Simulation summary

| Crystal | Space group | Case | Theory | net magnetic moment of the vacancy supercell relative to the pristine supercell [Bohr magnetons] |
|---|---|---|---|---|
| VLuO4 | Cmcm, No. 63 | neutral vanadium-site vacancy (v_V) | DFT (r2SCAN) | 1 |
| Ni4Sc3Si4 | Immm, No. 71 | neutral nickel-site vacancy (VNi) | DFT (r2SCAN) | 0.00 |
| AlIr3Y2 | R-3m, No. 166 | neutral yttrium-site vacancy (VY) | DFT (r2SCAN) | 0.00 |
| Zr3Pd4 | R-3 | neutral Pd vacancy | DFT (r2SCAN) | 0.00 |